Computed values

| Crystal | Space group | System | Method | Remark | Result | observed |
|---|---|---|---|---|---|---|
| Y3Pd2Al | #123 | - | HISS | - | density of states within about 0.2 eV of the Fermi energy 0.466 states/eV per atom | - |
| Y2AsBi | #123 | - | BLYP | - | density of states within about 0.2 eV of the Fermi energy 0.101 states/eV per atom; isotropic shear modulus μ (Hill approximation) 39.43 GPa; aggregate Young's modulus Y (VRH) 96.98 GPa; elastic stiffness c11 109.9 GPa; elastic stiffness c12 47.16 GPa; elastic stiffness c13 22.40 GPa | - |
| FePd (iron palladium) | #221 | - | vdW-DF-cx | not the ground state | density of states within about 0.2 eV of the Fermi energy 1.447 states/eV per atom; average Fermi velocity 2.724 10⁵ m/s; spin polarization P close to the Fermi level -87.08 %; maximum local spin moment 3.016 μB | FePd (CuAu (L1_0) type, ordered, P4/mmm): ordered moment 2.9 μB (for Fe, extrapolated to 0 K, neutron diffraction and magnetization) |
| Ru4Mo3 | I4/mmm | on the lattice of W4Mo3 | r2SCAN meta-GGA | doubtful | density of states within about 0.2 eV of the Fermi energy 1.101 states/eV per atom | - |